First-principles data

We ran r2SCAN+rVV10 on CuAu-ordered InAlAs2 (P-4m2) and found that its percent change of axes for 1 percent of volume (a) is 0.33 and its percent change of axes for 1 percent of volume (c) is 0.34.